DFT results

When GdCuO₃ (R3̄c, rhombohedral) is calculated with PBEsol+SOC, the density of electronic states g(E) within roughly 0.4 eV on either side of the Fermi level is 0.278 states/eV per atom, the largest on-site spin moment is 6.743 μ_B and the maximum absolute m_orb over all atomic sites is 0.016 μ_B.